Computed values

According to hybrid DFT (HSE06), UScK2Te4 [P2/m] has a m_dh* of 4.5 m0 and a N_V (300 K) of 2.4e+20 cm⁻³.

According to DFT (r2SCAN), Sr2Au4Ga3Sn [P-4m2] (remark: metallic, and in good metals electrons carry most of the heat) has a ratio of bulk modulus to shear modulus of 3.10, a longitudinal wave velocity of 3.35 km/s, a shear sound velocity of 1.59 km/s, a Debye-averaged speed of sound of 1.79 km/s, a θ_D of 189 K and a minimum phonon thermal conductivity of 0.46 W/m·K.

According to r2SCAN+rVV10, BiAuSrBa [F-43m] has a density of states effective mass for electrons of 0.94 m0, an electron effective density of states (Nc) at 300 K of 2.3e+19 cm⁻³, an energy separation to the next conduction band of 0.93 eV, an effective mass of holes of 0.27 m0, a m_dh* of 1.4 m0 and a N_V (300 K) of 4.3e+19 cm⁻³.

According to r2SCAN+SOC, C20H8Cl2N4O4 [P21/c] has a hole-band spin splitting of 0.00 meV, a linear spin-splitting coefficient for holes of 0.00 eV Å, a CB spin splitting of 0.00 meV and a k-linear conduction-band spin-splitting coefficient of 0.00 eV Å.

At the DFT (r2SCAN) level, Ta2V4In3C3 [C2/c] shows a formation energy from the elements of -0.44 eV atom⁻¹.

At the DFT (r2SCAN) level, PaCa2Na3S6 [C2/m] shows a formation energy from the elements of -1.97 eV atom⁻¹.

At the DFT (r2SCAN) level, Pd2BaSbP [I4/mmm] shows an imaginary part of the dielectric constant due to interband transitions at 3 eV of 9.5 and an imaginary part of the dielectric constant due to interband transitions at 5 eV of 6.6.

According to DFT (r2SCAN), PtRhMnTa [Pmmm] has a Ta spin moment magnitude (with SOC) of 0.45 Bohr magnetons, a Mn spin moment magnitude (with SOC) of 3.38 Bohr magnetons, a Rh spin moment magnitude (with SOC) of 0.16 Bohr magnetons and a net spin moment μ_S from a spin-orbit calculation of 2.91 μB per formula unit.

At the DFT (r2SCAN) level, Hf3Ni2Pt2As4 [Pm] shows a Hf 5d projected DOS at the Fermi level (states/eV per Hf atom) of 0.32, a Ni 3d projected DOS at the Fermi level (states/eV per Ni atom) of 0.36, a Pt 5d projected DOS at the Fermi level (states/eV per Pt atom) of 0.12, an As 4s projected DOS at the Fermi level (states/eV per As atom) of 0.012 and an As 4p projected DOS at the Fermi level (states/eV per As atom) of 0.11.

At the DFT (r2SCAN) level, InAgCu3 [C2/m] shows a ħω_p of 5.82 eV, a r.m.s. Fermi speed of 8.46 ×10⁵ m/s, an electrical resistivity times electron MFP of 13.0 ×10⁻¹⁶ Ω m², an ω_p,min of 5.38 eV, a ħω_p (max) of 6.55 eV and a best-axis ρλ of 10.4 ×10⁻¹⁶ Ω m².

According to r2SCAN shifted to the HSE06 gap, SrCa2Te3O9 [P21] has an E_onset (direct absorption, α = 1/μm) of 4.82 eV, a theoretical energy difference ΔE (absorption onset minus band gap) of 0.21 eV, an E_onset (direct absorption, α = 10/μm) of 4.99 eV, a direct absorption coefficient at 589 nm of 0.00 per μm and a limiting efficiency of a 0.5-micrometre-thick solar cell based on the direct absorption spectrum of 0.0 %.

According to DFT (r2SCAN), RuTbAsO [P4/nmm] has a Tb 5d projected DOS at the Fermi level (states/eV per Tb atom) of 0.058, a Ru 4d projected DOS at the Fermi level (states/eV per Ru atom) of 0.71, an As 4s projected DOS at the Fermi level (states/eV per As atom) of 0.001, an As 4p projected DOS at the Fermi level (states/eV per As atom) of 0.11 and an O 2p projected DOS at the Fermi level (states/eV per O atom) of 0.013.

According to DFT (r2SCAN), OsPuB2 [Pnma] has a ⟨q_Bader⟩(Pu) of 1.39 e, a ⟨q_Bader⟩(Os) of -0.42 e and a ⟨q_Bader⟩(B) of -0.49 e.

According to DFT (r2SCAN), Ti2CaS4 [C2/m] has a ħω_p of 0.86 eV, a r.m.s. Fermi speed of 1.69 ×10⁵ m/s, an electrical resistivity times electron MFP of 122 ×10⁻¹⁶ Ω m², an ω_p,min of 0.70 eV, a ħω_p (max) of 0.98 eV and a best-axis ρλ of 101 ×10⁻¹⁶ Ω m².

According to DFT (r2SCAN), In2Pt [C2/m] has an imaginary part of the dielectric constant due to interband transitions at 3 eV of 14 and an imaginary part of the dielectric constant due to interband transitions at 5 eV of 6.8.

According to DFT (r2SCAN), Ga2Ni2La [P4/nmm] (remark: elastically unstable) has a ρ of 7.58 g/cm3.